formula; case; theory; remark; E_vac − E_VBM(bulk) averaged over both surfaces [eV]
T-phase (P42/nmc) Hf₀.₅Zr₀.₅O₂ (001) film with 6 layers of metal ions and vacuum on both sides; indexed on a 3.6 × 3.6 × 5.2 Å cell, Hf and Zr in alternate planes, at +3% biaxial strain, bare, held to its symmetry; HSE06 on r²SCAN+rVV10 geometries; "this method missed its lab check; keeps its phase only while its symmetry is held; the k-mesh can miss a band edge"; 8.52
isolated slab with 6 metal-atom layers built from bulk P21/c HfO₂ in the (010) orientation; 1x2 slab supercell without adsorbates; one-shot HSE06 on r²SCAN+rVV10 orbitals and geometries; "this method missed its lab check; the k-mesh can miss a band edge"; 9.00
free-standing ZrO₂ slab (parent phase: polar orthorhombic Pca21, orientation: (110), cation layers: 8); polar axis: c, adsorbed H₂O: 5 per face, cell area: 37 Å²; r²SCAN+rVV10; "the same calculation in HSE06 missed its lab check; some molecules are loosely bound and turn easily; sensitive to the arrangement of H; the k-mesh can miss a band edge"; 5.76